First-principles data

Within mBEEF, W₂GaSi₃ (space group P4mm) is found to have an atomic volume of 14 Å^3/atom. ordered Ba₀.₂₅Sr₀.₇₅CuSb (space group C2/m) was studied in HSE06 (remark: doubtful), where its computed band-gap energy equals 0.4 eV. PbCrF₆ (space group R-3) was studied in MS-B86bl, where its electronic DOS in a window of about ±0.2 eV centered on the Fermi energy equals 0.789 states/eV per atom, its spin polarisation of the electronic states near the Fermi level equals 100 % and its maximum spin magnetic moment on a single atom equals 2.030 μ_B. Within PBEsol, SnCdHgZnS₄ (space group Pm) (remark: doubtful) is found to have a ρ of 4.983 g cm⁻³, a length of lattice vector a of 5.498 Å, a c of 9.609 Å and a β (conventional cell) of 94.97 °. Within LDA, MgP₂O₆ (space group C2/m) is found to have a ΔH_f of -2.4 eV atom⁻¹. Within r2SCAN+SOC, TiMo₂SiC₂ (space group P6₃/mmc) is found to have an atomic volume of 12 Å^3/atom. Within r2SCAN, Ta₆RuCo (space group Pm-3) is found to have an electron-phonon resistivity at 300 K of 28 μΩ-cm. 1T-VSe₂ (-1.6% biaxial strain in the (0001) plane) was studied in SCAN, where its net magnetic moment μ equals 0.4 Bohr magnetons per atom. InBiS2 (space group C2/m) was studied in PBEsol, where its length of lattice vector a equals 16.92 Å, its b-axis lattice constant equals 3.748 Å, its c equals 6.463 Å, its ρ equals 6.336 g cm⁻³, its ⟨d_NN⟩ equals 2.626 Å and its β (conventional cell) equals 97.08 °. Within PBEsol, Ba2SrCaAg (space group P4/mmm) is found to have a lowest zone-center optical phonon frequency (negative if imaginary) of 34.02 cm^-1, a ρ_ph(300 K) in the ab plane of 43.87 μΩ-cm, an e-ph resistivity at 300 K (I ∥ c) of 48.87 μΩ-cm, a total EPC strength λ of 0.202 and an electron mean free path at 300 K of 9.123 nm. CsAgMgTe₂ (space group I-4m2) was studied in r2SCAN, where its atomic volume equals 34 Å^3/atom. Ag2SiSe3 (space group Cmc21) was studied in rMS-RPBEl, where its atomic volume equals 25 Å^3/atom. Within PBEsol, CuIn2 (space group P4/nmm) is found to have a ΔH_f of 0.0 eV atom⁻¹. MgCuO₂ (space group Cmme) was studied in HSE12s, where its computed band-gap energy equals 0.0 eV. Within r2SCAN, TaTiFe₄ (space group F-43m) (remark: doubtful) is found to have a net magnetic moment μ of 1.2 Bohr magnetons per atom. Within r2SCAN, Mg₃SnSe₄ (space group I-42m) (remark: doubtful) is found to have an electron effective mass of 0.58 mₑ. Within HSE06, Na (space group Im-3m) (-2.25% biaxial strain in the (111) plane) (remark: doubtful: differences from other cells or methods may come from unequal k-meshes, smearings or other settings) is found to have a half-trace of the in-plane stress tensor (compression negative) of -0.462 GPa. Within MACE-MPA-0 (machine-learned potential), Sc₃MoSn₂N₂ (space group P3m1) is found to have a ΔH_f of -1.0 eV atom⁻¹. RbAgO₂ (space group C2/c) was studied in r2SCAN (remark: without LO-TO splitting), where its highest phonon wavenumber at q = 0 (without LO–TO splitting) equals 595 cm^-1. LaAg3Al (space group Cm) was studied in PBEsol, where its longitudinal wave velocity of the polycrystalline aggregate equals 3.473 km/s, its isotropic aggregate V_S equals 1.360 km/s and its θ_D from the mean sound velocity equals 167.2 K. Tl₂LiIrCl₆ (space group I4/m) was studied in PBEsol (remark: doubtful), where its lowest zone-center optical phonon frequency (negative if imaginary) equals -87.91 cm^-1. Within LAK, WPt (space group Pmma) is found to have a ΔH_f of -0.2 eV atom⁻¹. Within r2SCAN, ZnGa2S4 (space group P-42m) (remark: without LO-TO splitting) is found to have a highest phonon wavenumber at q = 0 (without LO–TO splitting) of 355 cm^-1. SnSi₂C₃ (space group Imm2) was studied in PBE0-1/3 (remark: doubtful: it includes the strain energy of another functional's geometry), where its ΔH_mix relative to SiC (F-43m) and SnC (F-43m) equals 58.01 meV atom⁻¹.